We ran r2SCAN meta-GGA on MgHgZnS3 (space group C2) and found that its calculated maximum bandgap in the neighbourhood of the Fermi energy is 1.659 eV and its calculated occupied-unoccupied gap is 1.659 eV. When a (001)-oriented surface of TaTlSe3 (space group Pnma, No. 62) (14.7-Å-thick slab) is calculated with HISS (remark: doubtful: it includes the strain energy of another functional's geometry), the surface energy per unit area is 0.09 J m⁻². We ran HSEsol on the (110) surface of MgSc2Fe (space group P4/mmm) (4.4 Å film) and found that its density of states within about 0.2 eV of the Fermi energy is 0.661 states/eV per atom, its spin polarisation of the electronic states near the Fermi level is -17.06 % and its largest local magnetic moment (spin contribution) is 2.812 Bohr magnetons. When Hf_Sc in In2ScN3 (space group P-3m1, No. 164) (1/4 substitution) is calculated with GGA-PBEsol, the calculated maximum bandgap in the neighbourhood of the Fermi energy is 1.028 eV and the calculated occupied-unoccupied gap is 0.000 eV. We ran GGA-PBEsol on Ni_Y^× in NiYO3 (space group R-3c, No. 167) (calculated in a cell of 40 atoms) and found that its density of states within about 0.4 eV of the Fermi energy is 0.424 states/eV per atom and its largest local magnetic moment (spin contribution) is 1.395 Bohr magnetons. When Pt_Ni in NiPdGe (space group P4/nmm, No. 129) (1/8 substitution) is calculated with HSE06 hybrid DFT, the density of states within about 0.4 eV of the Fermi energy is 0.146 states/eV per atom. When P substituting for O (next to 5 Li and 1 Nb) in Li3NbO4 (space group I-43m) (1 in 16) is calculated with r2SCAN+D3(BJ)-ATM, the calculated occupied-unoccupied gap is 0.987 eV. We ran MS0 on a two-dimensional structure of Mo5S3Se7 (space group Cm, No. 8) (thickness 1 layer) (remark: doubtful) and found that its conduction band minimum below the vacuum level is 4.11 eV. We ran HSE06 hybrid DFT on Co_Ni in NiV7 (space group I4/mmm, No. 139) (1/4 substitution) and found that its density of states within about 0.4 eV of the Fermi energy is 0.723 states/eV per atom. We ran MACE-MPA-0 (machine-learned potential) on SrCa2Zn2Si2 (space group R-3m) and found that its C44 is 15.35 GPa, its Poisson's ratio (Hill) is 0.232, its aggregate compressional wave velocity VP is 4.690 km s⁻¹, its polycrystalline shear wave velocity is 2.769 km s⁻¹ and its θD^el is 305.8 K. We ran HSE06 hybrid DFT on VHfO4 (space group Pmmm, No. 47) and found that its magnetization M is 0.17 μ_B/atom. We ran MACE-MPA-0 (machine-learned potential) on a neutral Co-on-Fe antisite (next to 3 Co, 7 Fe and 4 Ge) in Fe4CoGe2 (space group R-3m) (28-atom cell, from the pure elements) and found that its E_form is -0.12 eV. When Vac_P^× (8-fold site) in Rh4CaP3 (space group P4/mmm, No. 123) (calculated in a cell of 32 atoms) is calculated with GGA-PBEsol, the density of states within about 0.4 eV of the Fermi energy is 0.350 states/eV per atom. We ran r2SCAN meta-GGA on Bi_Sn in Sn6SiO8 (space group F-43m, No. 216) (dopant: Bi, 8.33%) and found that its total spin magnetic moment of the cell is 1 Bohr magnetons and its largest local magnetic moment (spin contribution) is 0.128 Bohr magnetons. We ran r2SCAN+rVV10 on Pd_Ir (site 1 of 3) in CoIr4Y2Si3 (space group P-4m2, No. 115) (1/16 substitution) and found that its density of states within about 0.4 eV of the Fermi energy is 0.465 states/eV per atom, its spin polarisation of the electronic states near the Fermi level is -0.64 %, its total spin magnetic moment of the cell is 7.726 Bohr magnetons and its largest local magnetic moment (spin contribution) is 2.008 Bohr magnetons. We ran HSE12s on Al3NiRh2 (space group P4/mmm, No. 123) and found that its density of states within about 0.4 eV of the Fermi energy is 0.273 states/eV per atom. When Bi substituting for Ni in Cs2Ni3S4 (space group P63/mmc) (1 in 12) is calculated with r2SCAN meta-GGA, the substitution energy is 2.42 eV. We ran HISS on Te_Ge in alpha-cristobalite GeO2 (space group P4_12_12, No. 92) (1/8 substitution) and found that its calculated maximum bandgap in the neighbourhood of the Fermi energy is 5.168 eV and its calculated occupied-unoccupied gap is 5.168 eV. In experiments on undoped GeO2 (rutile, P42/mnm), the band gap is 4.68 eV. When Mg3N2 (space group Ia-3) is calculated with DD-r2SCANH, the calculated maximum bandgap in the neighbourhood of the Fermi energy is 3.516 eV and the calculated occupied-unoccupied gap is 3.516 eV. In the lab, it shows a band gap of 2.8 eV (anti-bixbyite). When a neutral Lu vacancy in LuAuAl (space group P31m) (27-atom cell) is calculated with HSE06 hybrid DFT, the density of states within about 0.4 eV of the Fermi energy is 0.425 states/eV per atom. When a neutral Ni vacancy in TiCo2NiSi5 (space group P3m1) (36-atom cell, from the pure elements) is calculated with r2SCAN meta-GGA, the E_form is 2.80 eV. When Bi_P in GaBP2 (space group P-4m2, No. 115) (1/16 substitution) is calculated with SCAN (remark: doubtful: it includes the strain energy of another functional's geometry), the substitution energy is 2.52 eV. We ran HISS on Ta_Ti^× in NbTa5Ti2 (space group I4/mmm, No. 139) (calculated in a cell of 32 atoms) and found that its density of states within about 0.4 eV of the Fermi energy is 1.156 states/eV per atom. When Hg_i^× in Hg6CdTe7 (space group R3m, No. 160) (relative to the pure elements, supercell of 42 atoms) is calculated with r2SCAN meta-GGA (remark: doubtful: it includes the strain energy of another functional's geometry), the E_form is 1.66 eV. We ran r2SCAN meta-GGA on Pb2ZnCdCs4 (space group C2/m, No. 12) and found that its a is 8.611 Å, its cell parameter along the b axis is 12.13 Å and its lattice constant c is 7.162 Å. When a (100)-oriented surface of TlCs2Sb (space group Imm2, No. 44) (9.2-Å-thick slab) is calculated with WC, the surface energy per unit area is 0.29 J m⁻². We ran r2SCAN+SOC on WTa7C4 (space group Pm, No. 6) and found that its density of states within about 0.4 eV of the Fermi energy is 0.289 states/eV per atom. We ran r2SCAN meta-GGA on a (10-10)-oriented surface of Bi2GaZr3Hf3 (space group P-62m, No. 189) (19.7-Å-thick slab) and found that its mean NN distance is 2.843 Å, its slab thickness between the outermost nuclei is 17.93 Å and its minimum atomic pair distance r_min is 2.672 Å. When the (0001) surface of MgNiO3 (space group R-3) (4.5 Å film) is calculated with HSE06 hybrid DFT, the mean NN distance is 1.852 Å, the slab thickness between the outermost nuclei is 2.992 Å and the minimum atomic pair distance r_min is 1.844 Å. We ran PBEsol+U on Y_Am in a sheet of AmOBr (dopant: Y, 12.5%) and found that its total spin magnetic moment of the cell is 42 Bohr magnetons and its largest local magnetic moment (spin contribution) is 5.317 Bohr magnetons. We ran HSE06 hybrid DFT on AgPt2Mg4 (space group R-3m, No. 166) and found that its calculated Eg is 0.00 eV. When Vac_Rh^× (site 1 of 5) in AlCuRh14 (space group P4/mmm, No. 123) (relative to the pure elements, supercell of 32 atoms) is calculated with N12 (remark: doubtful: it includes the strain energy of another functional's geometry), the E_form is 2.08 eV.